diamond-cubic Ge (Fd-3m), interstitial vanadium (V, which isn't a vacancy), at the measured lattice, charge +2, spin 3/2, about Td symmetry, nucleus: Ge with 4 Ge at 2.44 to 2.45 Å, 6.19 Å from the atom with the most spin, mean of 12 alike | r²SCAN on HSE06 geometries (remark: the isotropic part lacks core polarization) | ⁷³Ge Fermi contact hyperfine interaction -0.76 MHz | ⁷³Ge anisotropic hf coupling A_aniso (A∥ = A_iso + 2A_aniso) -0.03 MHz